First-principles data

[DFT (PBEsol)] Ca4BiTe2Br(100) slab in I4/mmm, d_slab = 12.5 Å: specific surface energy = 0.36 J/m2
[r2SCAN-L] LiPdH(110) slab in P4/mmm, d_slab = 21.4 Å: vacuum work function = 3.32 eV